Calculated properties

[DD-PBE0 on HSE06 geometries] alpha-quartz germanium dioxide, H–H defect pair (Hᵢ–Hᵢ), charge +1, spin 1/2, about C1 symmetry, nucleus: Ge with 4 O at 1.74 to 2.19 Å, with the most spin (remark: this charge is never the stable one): e²qQ/h of ⁷³Ge = -65.5 MHz, Voronoi atomic spin population ρ = 0.483 electrons
[HSE06 hybrid DFT] monoclinic ZrO2 (P21/c), Ge on Zr's site next to Si on Zr's site, charge -1, spin 1/2, about C1 symmetry, nucleus: Ge with 3 O at 1.82 to 1.87 Å, part of the defect and with the most spin (remark: this charge is never the stable one): e²qQ/h of ⁷³Ge = 34.4 MHz, η = 0.49, Voronoi atomic spin population ρ = 0.485 electrons, atomic s spin population ρs (PAW sphere) = 0.280 electrons, p-orbital spin population in the atom's PAW sphere = 0.140 electrons, d-orbital spin population in the atom's PAW sphere = -0.001 electrons